Computed values

With DFT-r2SCAN, we obtain for an In atom (bonded to 5 O; 2.65 Å from the defect) at interstitial H (charge -1; as a hydroxyl; nearest metals Ga at 2.3 Å, In at 2.5 Å, Ga at 2.5 Å, In at 2.6 Å and In at 2.9 Å) in non-crystalline In–Ga–Zn oxide with [In]:[Ga]:[Zn] = 3:2:1 (remark: not checked against measurements; a learned potential made the glass; metals trap two of the electrons, and in HSE06 such forms are almost never as stable as charge +1; includes a lasting rearrangement of the glass; without the cell's charged background, about 0.2 eV higher per unit of positive charge; with the core hole its sign may differ) an In 1s binding energy shift without final-state effects, relative to the In average in the defect-free film of -0.14 eV and an initial-state In 1s core-level shift (CLS) from the same atom's binding energy in the pristine structure of -0.11 eV.
With PBEsol on HSE06 geometries, we obtain for Zr(Al)-V(Al) in wurtzite AlN (P6₃mc) (charge 0, spin 1, about Cs symmetry, nucleus: Al with 4 N at 1.87 to 1.89 Å, 1.87 Å from the atom with the most spin, mean of 2 alike, the higher in isotropic coupling's size of 2 such) an aluminum-27 nuclear quadrupole coupling eQV_zz/h of 2.91 MHz and an atomic spin population (Voronoi partitioning) of 0.002 electrons.
Calculations on gaseous FeF2(CO)4 (name: tetracarbonyldifluoroiron) with r²SCAN-D4//ωB97X-D3(BJ) (remark: not checked against measurements; a ground state's spin is unsure; a species has a lower, looser form) yield an electron affinity (vertical) of 1.15 eV and an AEA (anion rearranges) of 2.62 eV.
Calculations on Si(La)-Hᵢ in hexagonal La₂O₃ (P3̄m1) (charge -2, C1 symmetry, local vibrational mode: the 4th highest of 5, mainly a stretch of O-Si) with DFT-r2SCAN (remark: its lab check passed, but had no case like this; the structure may be metastable in r2SCAN) yield a harmonic vibrational frequency shift on substituting ³⁰Si for the defect's ²⁸Si of -6.9 cm-1 and a harmonic wavenumber shift Δν for ¹⁸O-for-¹⁶O substitution at one oxygen atom 1.71 Å from the defect's silicon of -20.9 cm-1.
Calculations on gaseous SeMe(OtBu) (name: (tert-butoxo)(methyl)selenium) with binary-encounter-Bethe (BEB) theory on Hartree-Fock orbitals with an ωB97M-V threshold (remark: not checked against measurements) yield an electron-impact ionisation rate coefficient for Maxwellian electrons at kT = 2 eV of 6.2e-16 m³/s, an electron-impact ionisation rate coefficient for Maxwellian electrons at kT = 3 eV of 4.2e-15 m³/s, an electron-impact ionisation rate coefficient for Maxwellian electrons at kT = 5 eV of 2.5e-14 m³/s and an electron-impact ionisation rate coefficient for Maxwellian electrons at kT = 10 eV of 1.3e-13 m³/s.
Calculations on K interstitial migration in zircon-type ZrSiO₄ (path: the lowest for long-range travel along one line, charge +1) with DFT-HSE06 (remark: not checked against measurements) yield a ΔP_min, lowest principal value of the transition-state elastic dipole tensor less the orientational average of the ground-state one (P > 0 for expansion) of -2.1 eV, an intermediate principal value of the saddle-point elastic dipole tensor relative to the orientation-averaged ground state (positive = expansive) of 1.2 eV and a largest principal value of the saddle-point elastic dipole tensor relative to the orientationally averaged ground-state dipole tensor (positive for lattice expansion) of 3.6 eV.
Calculations on Ti substituting for Ni at the coincidence interface of NiAl(110) with Si-terminated 3C-SiC(111) (substituting for Ni 0.9 Å from the interface plane, one solute atom per 1.16 nm², matched at 10:14 surface cells, rotated by 10.9°, SiC strained by 1.4% and -0.6%) with DFT-r2SCAN (remark: not checked against measurements; an idealized interface, with no sites tried inside the SiC) yield a segregation energy relative to a substitutional site in bulk NiAl (negative = favorable segregation) of -1.43 eV.
Calculations on the La_Hf substitution in amorphous HfO₂ and amorphous SiO₂ stacked between TiN(001) electrodes with 1.7 more O atoms per nm² (8.7 Å from the electrode's outer plane at interface 1 (with the amorphous HfO2) and 3.5 Å from the boundary between the oxides, in the amorphous HfO2, at a site bonded to 7 O, 8.6×10¹³ per cm²) with LAK (remark: one site in one model) yield a defect charge state with E_F aligned to the electrode Fermi level of -1 e, a Bader charge transfer from defect to electrode, in electrons gained by the electrode of -0.43 and a Bader partial charge of La of 2.14 e.
With rev-vdW-DF2 on r²SCAN+rVV10 geometries, we obtain for the reaction In-O + NH3 → In-NH2 + H-O of one molecule with one In-O bond in amorphous phase of In₂O₃ (one In–O bond (2.21 Å, chosen for a low saddle-point energy), In under attack 5-fold coordinated by O, leaving O 4-fold by In at 86°, 94° and 146° to the bond) (remark: not checked against measurements; a learned potential made the glass; other bonds change too; the search is unsure in glasses with a metal; counted from a lower form of the glass) an E(pre-reaction complex) − E(empty glass) − E(free molecule) of 0.74 eV.
With DFT-PBEsol, we obtain for the band of the C-C stretch of CH3 bonded to C (mixed with the rock of CH3 bonded to C; the higher in wavenumber of 2 such; 3 modes per cell) at the reacting site after the step O-H* + Hf(OiPr)4 → O-Hf(OiPr)3* + iPrOH on alpha-cristobalite SiO₂ (101) surface carrying 4.9 × 10¹⁴ single silanols/cm² (cell covering 1.6 square nanometres) (remark: not checked against measurements; another conformer than in r2SCAN+rVV10; the product may have lower forms; rough, from few k-points) an I_IR per cell (in-plane, x + y) of 69 km/mol.
Calculations on the solution-phase equilibrium [AsO₂(H₃SiO₄)(OH)]⁻ ⇄ [AsO₃(H₃SiO₄)]²⁻ + H⁺ (solvent: water) (ligand, in any protonation state: silicate) with PBE0-D3(BJ)/SMD//B3LYP-D4 with no outer waters and a literature proton hydration energy (remark: the same calculation in ωB97M-V/SMD missed its lab check; the method's mean absolute error on like measurements is 4.1 log units) yield an acid dissociation exponent at 25 °C of 13.4.
Calculations on wurtzite Al₀.₈₆Sc₀.₁₄N(0001) sandwiched between short-circuited N-terminated MoN(0001) electrodes (8 cation layers, chemically ordered alloy with zigzag chains of the minority cation, NiAs-structured MoN strained to fit the film, sharp single-domain model, layers numbered in the direction of the polarization) with r²SCAN+rVV10 (remark: not checked against measurements; an electrode reconstructed) yield a mean net Bader charge on the cations of cation layer 1 of 2.32 e, a mean net Bader charge on the cations of cation layer 2 of 2.32 e, a mean net Bader charge on the cations of cation layer 3 of 2.32 e, a mean net Bader charge on the cations of cation layer 4 of 2.32 e, a mean net Bader charge on the cations of cation layer 5 of 2.32 e and a mean net Bader charge on the cations of cation layer 6 of 2.32 e.
Calculations on the recoil ejection of Br from the surface of hydroxylated monoclinic HfO2(-111), with 2.3 terminal OH and 2.3 bridging OH per nm², then modified (OH replaced by Br: 0.8 per nm²) (kick along the outward normal to the Br atom, which has 3 Br-Hf bonds to the surface and is outermost, 1.31 nm² cell at 0 K, one trajectory after a recoil of 5.641 eV) with r²SCAN molecular dynamics yield an E_⊥(Br) at t = 14.8 fs of 5.17 eV, an E_⊥(Br) at t = 29.8 fs of 4.50 eV, an E_⊥(Br) at t = 44.8 fs of 3.96 eV, an E_⊥(Br) at t = 61.3 fs of 3.53 eV and an E_⊥(Br) at t = 79.3 fs of 3.17 eV.
With PBEsol on r²SCAN geometries, we obtain for Cd migration by the interstitial mechanism in Mo2C (Pbcn) (axes a < c < b) (remark: not checked against measurements) an activation energy for migration in the [001] direction of 0.61 eV, a migration energy for three-dimensional diffusion of 1.87 eV and a solution energy at the highest saddle point, relative to bulk Cd of 8.17 eV.
With RPBE on r²SCAN geometries, we obtain for substitutional titanium on an nickel site in a-Ni₅₀Ta₅₀ (arithmetic mean over sites) (remark: not checked against measurements; a learned potential made the glass; only 2 sites gave a value; sites were chosen for an easy hop of the host's atom) an E_b(solute–V_Ni), neighbouring pair, positive for attraction of 0.06 eV.
With DFT-r2SCAN, we obtain for the point defect Li(Ti) in TiSi (Pnma) (Δμ_i ≤ 0 and vacancy E_f ≥ 0 as the only bounds on the rich limits, no limits from other compounds) (remark: not checked against measurements) a solution energy of Li under Ti-rich conditions, relative to bulk Li of 2.13 eV and a solution energy of Li under Si-rich conditions, relative to bulk Li of 0.52 eV.
Calculations on the reaction CoCp(CO)2(g) + 2 SiH3CH3(g) → CoSi2(s) + CpH(g) + 2 CO(g) + 3/2 H2(g) + 2 CH4(g) with RPBE//rev-vdW-DF2 (remark: this method missed its lab check, putting depositions too far uphill) yield a ΔE_el for the reaction of -0.42 eV, a reaction free energy at 200 °C with each gas at 1 bar of -2.39 eV, a reaction free energy at 300 °C with each gas at 1 bar of -2.80 eV and a reaction free energy at 400 °C with each gas at 1 bar of -3.20 eV.
Calculations on the reaction Mo(CH2CHCH2)Cp(CO)2* → MoCp(CO)2* + CH2CHCH2* on Mo(321) precovered with 1.8 (Cp) per nm² (1.67 nm² cell) with harmonic transition-state theory on rev-vdW-DF2 (remark: this method missed its lab check on clean surfaces' barriers; an adsorbate's ring lies on the surface, and has nearly left its metal; it may split as it lands; the barrier may be far too high, as the path may not begin at the reactant's lowest pose; DFT didn't follow the whole path; may be too fast, as any rise to the separated fragments isn't counted) yield a log10 k_fwd (s⁻¹) at 200 °C of 4.7, a log10 k_fwd (s⁻¹) at 300 °C of 6.4 and a log10 k_fwd (s⁻¹) at 400 °C of 7.6.
With LAK ΔSCF on r²SCAN geometries, we obtain for an In atom (with a share of the trapped electrons; neighbours O at 2.11, 2.23, 2.24, 2.25 and 2.41 Å; nearest metal In at 2.93 Å; 1.97 Å from the defect) at an O vacancy (charge 0; the missing O was bonded to 2 In and 1 Ga; nearest metals In at 1.5 Å, In at 2.0 Å, Ga at 2.1 Å, Ga at 3.2 Å and Zn at 3.4 Å) in non-crystalline In–Ga–Zn oxide with [In]:[Ga]:[Zn] = 2:1:2 (remark: not checked against measurements; a learned potential made the glass) an In 3d core-level binding energy shift relative to the In average in the defect-free film of -0.49 eV.
With r²SCAN on r²SCAN+rVV10 geometries, we obtain for a surface Zn atom (bonded to 3 O, and to O of the adsorbate; 0.1 Å above the adsorbate-free surface's top heavy atom) beside intact adsorbed HCOOH on clean wurtzite ZnO(101̄0) (coverage = 0.75/nm2) (remark: at best metastable, as a reacted form is lower) a ground-state partial charge on Zn from Bader analysis of 1.32 e and a final-state Bader charge of Zn, including the core-hole charge of 1.91 e.
With DFT-r2SCAN, we obtain for Be interstitial migration in MoSi₂ (I4/mmm) a net Bader charge of the Be atom in the transition state of 1.47 e, a μ(Be) at the transition state of 0 μ_B, a relaxation volume at the saddle point of 13.4 Å^3, a shortest Be–Si separation in the transition-state geometry of 1.88 Å and a shortest Be–Mo separation in the transition-state geometry of 2.13 Å.
Calculations on the gas-phase dissociation Ti(OMe)4(SMe2) → Ti(OMe)4 + Me2S with B2GP-PLYP-D3(BJ)//ωB97X-D3(BJ) (remark: not checked against measurements) yield a bond cleavage energy at 0 K of 0.39 eV.
With DFT-HSE06, we obtain for Cr on B's site in BN (F-43m) (charge +1, spin 1, about Td symmetry, nucleus: N with 3 B at 1.56 Å and 1 Cr at 1.77 Å, 1.77 Å from the atom with the most spin, mean of 4 alike) a p-projected spin magnetization within the atom's PAW sphere of -0.034 electrons.
With HSE06 ΔSCF on r²SCAN+rVV10 geometries, we obtain for a Co atom (in C3HCoNO4; bonded to 3 C and N, and to Si of the surface) of reacted Co(CO)3(NO) (turned into C3HCoNO4 (with H from the slab, on Si)) on Si(100)-(2×1), with one OH and one H on each dimer, and every OH on the same side of the row (coverage 0.85 per nm²) (remark: not checked against measurements; the surface is metastable, as it has a lower form; other products may be lower; less sure for a transition metal in a compound) a Co 2p3/2 core-level binding energy shift ΔE_B referenced to Co coordinated by N and 3 C in the free Co(CO)₃(NO) molecule of -2.92 eV.
Calculations on Se on Ge's site in diamond-cubic Ge (Fd-3m) (in its lowest form at each charge) with DFT-HSE06 yield a Fermi level above E_V at which the stable charge state changes between +1 and 0, for a hydrostatic volume change of -1.5% of 0.520 eV, a Fermi level above E_V at which the stable charge state changes between +1 and 0, for a hydrostatic volume change of +1.5% of 0.465 eV, a (+1/0) charge transition level above the VBM at -2% biaxial strain in the (001) plane of 0.422 eV, a (+1/0) charge transition level above the VBM at +2% biaxial strain in the (001) plane of 0.254 eV, an ε(+1/0) − E_VBM under [110] uniaxial stress at -1% strain of 0.430 eV and an ε(+1/0) − E_VBM under [110] uniaxial stress at +1% strain of 0.430 eV.
Calculations on the point defect Sb(Mg) in MgO (Fm3̄m) (charge -1, defect conc. 1E20 cm-3, w/o free-carrier scattering) with HSE06 (partly with r²SCAN force constants) + T-matrix and Boltzmann transport (remark: the same calculation in r2SCAN missed its lab check on dopants that give free carriers; the defect's scattering is probably a little low) yield a mean defect scattering rate of 2 THz phonons of 740 ns⁻¹, a mean defect scattering rate of 3 THz phonons of 720 ns⁻¹, a mean defect scattering rate of 4 THz phonons of 450 ns⁻¹, a mean defect scattering rate of 6 THz phonons of 360 ns⁻¹, a mean defect scattering rate of 8 THz phonons of 260 ns⁻¹ and a mean defect scattering rate of 12 THz phonons of 290 ns⁻¹.
With harmonic transition-state theory on rev-vdW-DF2, we obtain for the decomposition of surface-bound IrH(PF₃)₄ to surface-bound Ir(PF₃)₄ and H on Ir(111) with 5.0 coadsorbed O atoms per nm² (1.61 nm² of surface per periodic cell) (remark: this method missed its lab check on clean surfaces' barriers; any barrier to entering the layer is left out; the saddle is mainly another motion than the bond's breaking) a log10(reaction probability per collision from the gas) at 300 °C, site blocking by the layer ignored of -4.9.
Calculations on H_i in a-In-Ga-O (In:Ga = 3:1) (model 4 (180 atoms/cell)) with DD-PBE0 + transition-state theory with r²SCAN prefactors (remark: a learned potential made the glass; the activation energy is too high, to judge by measurements; corrected for the glass's own relaxation) yield a base-10 logarithm of the diffusivity prefactor D_0 in cm²/s in the +1 charge state, 100–400 °C of -1.9.
Calculations on N_S substitutional defect at a 30° Shockley partial with Zn core in ZnS (F4̄3m) (Burgers vector 1/6⟨112⟩, line along ⟨110⟩, glide plane (111), core structure: glide set, unreconstructed, one defect per 15.2 Å of line) with DFT-r2SCAN (remark: this method missed its lab check in Si; includes the potential of a charged line, which depends on the cell) yield a defect–dislocation binding energy at E_F = E_V + 0.99 eV, positive for attraction of 0.86 eV and a defect–dislocation binding energy at E_F = E_V + 1.88 eV, positive for attraction of 0.86 eV.
With rev-vdW-DF2, we obtain for ZrBr2 adsorbed on Al-terminated D023-ZrAl3(110) a nearest surface Al distance from adsorbate Zr of 2.79 Å, a nearest surface Al distance from adsorbate Br of 2.84 Å and a maximum Zr-Br bond length within the adsorbate of 2.60 Å.
Calculations on an O atom (bonded to H and C, and to Ta of the surface) of intact adsorbed CF3COOH on distorted cubic TaN(100) without adsorbates (coverage = 0.65/nm2) with PBEsol ΔSCF on r²SCAN+rVV10 geometries (remark: its lab check passed, but had no case like this; the thin slab distorts; the surface is metastable, as it has a lower form; the slab is probably too thin, so it may be 0.4 eV off) yield an O 1s core-level binding energy relative to E_F (calibrated against one experimental peak) of 533.26 eV.
Calculations on Mo substituted for one Ti atom 0.2 Å below the TiN(100) surface with rev-vdW-DF2 (remark: run without spin, though it may be magnetic) yield a distance from the molybdenum atom to its nearest titanium neighbor of 2.87 Å.